Calculated properties

Calculations on breakdown of RhCl(PF₃)₂* into RhCl(PF₃)* and PF₃* on an Rh(111) surface carrying a preadsorbed Al layer of 11.4 atoms per nm² (1.57 nm² cell) with r2SCAN+rVV10//rev-vdW-DF2 (remark: the same calculation in rev-vdW-DF2 missed its lab check on clean surfaces' barriers; the surface itself rearranges; counts from the reactant's rearranged layer; the top may be too high, as its layer is in a higher form than the reactant's; the search may have missed a lower arrangement of the layer; the slab's lower magnetic state isn't used; the clean surface's value is doubtful) yield a change in transition-state energy from the clean surface, with both energies relative to the gas of 0.01 eV.
Calculations on the reaction chd* → cyclo[CH2CHCHCHCHCH]* + H* on Ru(0001) precovered with 1.9 chd per nm² (1.59 nm² cell, chd: 1,3-cyclohexadiene) with rev-vdW-DF2 (remark: this method missed its lab check on clean surfaces' barriers; the clean surface's cell may differ in width) yield a change in transition-state energy from the clean surface, with both energies relative to the gas of 0.55 eV.